Calculated properties

Ge1 Sb1 Se3 (R-3) was studied in HSE06+D3(BJ), where its calculated minimum direct band gap equals 0.390 eV.